## tetragonal MgNbGa2 intermetallic (P4/mmm, #123)
r2SCAN results
nearest-neighbour Mg–Ga distance: 2.83 Å
nearest-neighbour Nb–Ga distance: 2.83 Å

## monoclinic LaC2AtO6 (C2/c, #15)
r2SCAN results
nearest-neighbour C–O distance: 1.25 Å
nearest-neighbour At–O distance: 2.30 Å
nearest-neighbour La–O distance: 2.43 Å

## triclinic C6H8Cl2CuN4 (P-1, #2)
r2SCAN+rVV10 results
nearest-neighbour N–H distance: 1.02 Å
nearest-neighbour C–H distance: 1.07 Å
nearest-neighbour C–N distance: 1.33 Å
nearest-neighbour Cu–N distance: 1.95 Å
nearest-neighbour H–Cl distance: 2.32 Å
nearest-neighbour Cu–Cl distance: 2.35 Å

## hexagonal GdZnIn intermetallic (P63/mmc, #194)
r2SCAN results
nearest-neighbour Zn–In distance: 2.70 Å
nearest-neighbour Gd–Zn distance: 3.25 Å

## triclinic Ni5(PO4)4 (P-1, #2)
r2SCAN+U results
nearest-neighbour P–O distance: 1.49 Å
nearest-neighbour Ni–O distance: 1.93 Å

## monoclinic magnesium gold germanide (MgAu8Ge2) (C2/m, #12)
r2SCAN results
nearest-neighbour Au–Ge distance: 2.56 Å
shortest Au–Au distance: 2.78 Å
nearest-neighbour Mg–Au distance: 2.84 Å

## trigonal MgHfTeO6 (P-31c, #163)
r2SCAN results
nearest-neighbour Te–O distance: 1.93 Å
nearest-neighbour Hf–O distance: 2.09 Å
nearest-neighbour Mg–O distance: 2.19 Å

## BaCa3Ni (Pmn21)
r2SCAN+rVV10 results
nearest-neighbour Ca–Ni distance: 2.70 Å
nearest-neighbour Ba–Ni distance: 2.88 Å